Q: What does a mean-field microkinetic model on RPBE//rev-vdW-DF2 (worse than guessing on published processes) give for thermal ALD of Mo on Mo(110) using sequential pulses of Mo(acac)3, O2 and NH3 (doses: 10 Pa for 2 s then 100 Pa for 10 s then 100 Pa for 10 s, with 5 s purges, acac: acetylacetonate) (remark: this model missed its lab check; the precursor already loosens a ligand as it lands; the model has no sink for the precursor's carbon, so any that stays limits growth; saturation is unsure, as dense layers rebuild the surface; no growth of Mo, with solid Mo4O11 favoured; that may be false, as this functional puts deposition too far uphill)?
A: The net Mo growth per cycle (100 °C) is 0.00 atoms/nm², the net Mo growth per cycle (200 °C) is 0.00 atoms/nm² and the net Mo growth per cycle (300 °C) is 0.00 atoms/nm².